Q: What does r²SCAN give for the neutral oxygen self-interstitial in CdO (cadmium oxide) (space group P42/mnm, no. 136) (supercell of 32 atoms, under oxygen-rich conditions)?
A: The formation energy E_f is 0.9 eV.